First-principles data

Task: estimate the PBEsol ΔSCF on r2SCAN+rVV10 geometries result for a surface Al atom (bonded to F and 2 O, and to F of the adsorbate; 1.0 Å below the adsorbate-free surface's top heavy atom) beside intact adsorbed SiF4 on amorphous Al<sub>2</sub>O<sub>3</sub> with a surface fluorine density of 7.2 nm⁻² (coverage 0.90 per nm²) (remark: its lab check passed, but had no case like this; one small patch, and a learned potential made the glass; the surface is metastable, as it has a lower form; at best metastable, as a reacted form is lower; a bond of the surface opens).
Answer: core-level Al 2p3/2 binding-energy shift (relative to the substrate's own line) 0.31 eV